| Formula | Space group | Case | Theory | Result |
|---|---|---|---|---|
| rutile NbO₂ | P4₂/mnm | - | PBEsol | N(E) within ~0.2 eV of E_F 0.521 states/eV per atom |
| PtNi₃SiGe₃ | Pm | - | LDA | N(E) within ~0.2 eV of E_F 0.327 states/eV per atom |
| SbVSe₄ | P6̄m2 | - | LDA | N(E) within ~0.2 eV of E_F 0.584 states/eV per atom; spin polarization near the Fermi level -22.12 %; largest local magnetic moment (spin contribution) 0.672 Bohr magnetons |
| TaNi3Cu3Ga | Pmmm | -1.6% uniaxial strain along [100] | PBEsol | N(E) within ~0.2 eV of E_F 1.019 states/eV per atom; E_strain 0.748 meV/atom |
| RuPdPtNi | Pmmm | on the lattice of RuCoPtNi | vdW-DF-cx | N(E) within ~0.2 eV of E_F 1.322 states/eV per atom; Fermi-surface average of v_F 3.310 10⁵ m/s; largest local magnetic moment (spin contribution) 0.000 Bohr magnetons |
| WTaC₂ | P4/mmm | - | PBE | N(E) within ~0.2 eV of E_F 0.409 states/eV per atom; Fermi-surface average of v_F 8.151 10⁵ m/s; Voigt–Reuss–Hill shear modulus 203.6 GPa; polycrystalline Young's modulus (Hill) 510.4 GPa; C11 605.2 GPa; C12 322.7 GPa |
| MgCrO3 | Pm-3m | on the lattice of MgVO3 | PBEsol | N(E) within ~0.2 eV of E_F 0.767 states/eV per atom; spin polarization near the Fermi level 83.04 %; largest local magnetic moment (spin contribution) 1.732 Bohr magnetons |
| Mn2NH | R-3m | - | PBEsol | N(E) within ~0.2 eV of E_F 0.477 states/eV per atom; Fermi-surface average of v_F 3.006 10⁵ m/s; spin polarization near the Fermi level -17.19 %; largest local magnetic moment (spin contribution) 1.806 Bohr magnetons |